Simulation summary

Compound	Space group	System	Method	Remark	Result
zinc-blende silicon carbide	-	Niᵢ defect, neutral charge state, defect density 1×10²⁰ cm⁻³	r2SCAN + T-matrix and Boltzmann transport	this method missed its lab check; may not be converged in the phonon mesh	κ_lat at 300 K with defect-induced IFC changes alone (defect mass set to zero) 350 W/m-K
gallium nitride	-	Oᵢ defect, charge state +1, 1 unpaired electron, free-carrier scattering neglected, defect concentration 1×10²⁰ cm⁻³, directionally averaged	HSE06 (partly with r2SCAN force constants) + T-matrix and Boltzmann transport	the same calculation in r2SCAN missed its lab check on dopants that give free carriers; the defect's scattering is probably a little low; leaves out scattering by the defect's spin or reorientation; from a small supercell, whose images affect the defect strongly	kL (T = 300 K, boundary scattering length 20 nm) 16.9 W/m-K; kL (T = 300 K, boundary scattering length 100 nm) 38.3 W/m-K; kL (T = 300 K, boundary scattering length 1000 nm) 76.7 W/m-K
carbon	Fd-3m, no. 227	Cl_{C} defect, q = +2, 1 unpaired spin, defect density 1e20 cm⁻³, without phonon-carrier scattering	HSE06 (partly with r2SCAN force constants) + T-matrix and Boltzmann transport	the same calculation in r2SCAN missed its lab check on dopants that give free carriers; leaves out scattering by the defect's spin or reorientation; from a small supercell, whose images affect the defect strongly; the force constants are rough	kL (T = 300 K, boundary scattering length 20 nm) 61.2 W/m-K; kL (T = 300 K, boundary scattering length 100 nm) 151 W/m-K; kL (T = 300 K, boundary scattering length 1000 nm) 269 W/m-K
aluminum nitride	-	Cd_{Al} defect, defects of charge -1 at 1 × 10²⁰ cm⁻³, no scattering by free electrons or holes	r2SCAN + T-matrix and Boltzmann transport	this method missed its lab check on dopants that give free carriers; the defect's scattering is probably a little low	300 K lattice thermal conductivity k⊥c 132 W/m-K; κL ∥ c at 300 K 132 W/m-K